AgCuZnCl4 (Pc), (010) surface by learned potential, on a structure that it relaxed and DFT didn't -> E$_{ads}$ of CO (MLIP energy and geometry, no DFT relaxation) -0.70 eV
cubic AgSc$_4$InS$_8$ (F-43m, cubic), (110)-oriented surface by learned potential, on a structure that it relaxed and DFT didn't -> E$_{ads}$ of CO (MLIP energy and geometry, no DFT relaxation) -0.68 eV